Simulation summary

double perovskite Ca2O6WZn by DFT-r2SCAN -> density-of-states mass of the electrons 3.82 mₑ, electron mass in the lightest direction 1.81 mₑ, electron mass in the heaviest direction 5.48 mₑ, electrons' distance to the next band at their edge 0.17 eV, density-of-states mass of the holes 2.97 mₑ, hole mass in the lightest direction 1.92 mₑ
MoO3·H2O (Cm) by r²SCAN+rVV10 -> volume 10.7 Å³/atom
KLiSO4 (P63) by r²SCAN, of the electrons alone, at long wavelengths -> refractive index 1.479, birefringence 0.001; vs experiment: refractive index 1.4762 (single crystal, at 486 nm, along c), size of the birefringence 0.0006 (II, at 546.1 nm)
AsCsHgRu (P4/nmm) by DFT-r2SCAN -> resistivity at 300 K of a square wire 8 nm wide in r2SCAN 47.2 μΩ cm
BGaHgSe4 (Pc) by r²SCAN+rVV10 -> formation energy -0.39 eV/atom
AuRbS2 (P4/mbm) by r²SCAN, of the electrons alone, at long wavelengths -> birefringence 1.032, refractive index 2.419
NaMgP (P4/nmm) by DFT-r2SCAN -> formation energy -0.77 eV/atom
BiLa3 (Pm-3m) by DFT-r2SCAN -> volume 32.5 Å³/atom
N3OSc2Ti2 (R-3m) by DFT-r2SCAN -> net magnetic moment 0.00 μB/atom
AlReSi (Cm) by r²SCAN+rVV10 -> mean electron effective mass 0.51 m_e
Ra3SSe3Sn (Cmc21) by r²SCAN+rVV10 -> formation energy -1.84 eV/atom
BF4Ga (Pbcn) by the Bethe-Salpeter equation (on r²SCAN's bands) -> binding energy of the lowest singlet exciton by the Bethe-Salpeter equation 1.476 eV, height of the first bright exciton above the lowest singlet 0.000 meV, separation of the lowest singlet from the first that isn't dark 0.000 meV, total oscillator strength of the first bright exciton 6.58 per nm³, best-polarised oscillator strength of the first bright exciton 19.8 per nm³, height of the lowest singlet exciton above the lowest triplet 2221.3 meV
AsO3Sb (C2/c) by r²SCAN+rVV10 -> formation energy -1.35 eV/atom
lithium magnesium nitride (LiMgN) (P4/nmm) by DFT-r2SCAN (remark: without LO-TO splitting) -> highest zone-center phonon frequency 636 cm-1
AlRe2Ti (Fm-3m) by DFT-r2SCAN -> density 12.76 g/cm³, cohesive energy 6.05 eV/atom, states at Fermi level 1.181 per eV per atom
As3Cd4Rb (P4/mmm) by r²SCAN+rVV10 -> energy above competing phases 6 meV/atom